[r²SCAN on HSE06 geometries] hexagonal BN, Be_B-C_N associate, at the measured lattice, charge +1, spin 1/2, about Cs symmetry, nucleus: B with 3 N at 1.44 to 1.46 Å, 1.46 Å from the atom with the most spin, mean of 2 alike, the lower in isotropic coupling's size of 2 such: ¹¹B quadrupolar coupling constant CQ = 3.75 MHz, atomic spin population (Voronoi partitioning) = 0.002 electrons